DFT results

With AM05, we obtain for tetragonal WSrO4 (-1.6% uniaxial strain along [110]) a computed minimum vertical band gap of 4.402 eV.
With DFT-PBEsol, we obtain for ZnPbRb2F6 in Fm-3m a computed minimum vertical band gap of 4.660 eV.